First-principles data

Task: estimate the r²SCAN+rVV10 result for Rb5CuCl6 (C2/m).
Answer: formation enthalpy -1.9 eV per atom